VSF3 (P2_1/c) (at 300 K) was studied in r²SCAN+U, where its lattice contribution to the thermal conductivity along a within one grain of size 100 nm equals 1.1 W/m-K, its lattice thermal conductivity along the b axis within a single 100 nm grain equals 1.8 W/m-K and its c-axis lattice thermal conductivity of a single 100 nm grain equals 1.6 W/m-K.
Within DFT (r2SCAN), gadolinium oxide (R-3c) (at 600 K) is found to have a lattice contribution to the thermal conductivity along a within one grain of size 100 nm of 3.5 W/m-K, a lattice thermal conductivity along the b axis within a single 100 nm grain of 3.5 W/m-K and a c-axis lattice thermal conductivity of a single 100 nm grain of 2.8 W/m-K.
Within DFT (r2SCAN), CuAlGeS4 (I-4) (at 600 K) is found to have a lattice contribution to the thermal conductivity along a within one grain of size 100 nm of 2.5 W/m-K, a lattice thermal conductivity along the b axis within a single 100 nm grain of 2.5 W/m-K and a c-axis lattice thermal conductivity of a single 100 nm grain of 2.4 W/m-K.
ZnCoGeO4 (P4_122) (at 600 K) was studied in r²SCAN+U, where its lattice contribution to the thermal conductivity along a within one grain of size 100 nm equals 4.6 W/m-K, its lattice thermal conductivity along the b axis within a single 100 nm grain equals 4.6 W/m-K and its c-axis lattice thermal conductivity of a single 100 nm grain equals 4.7 W/m-K.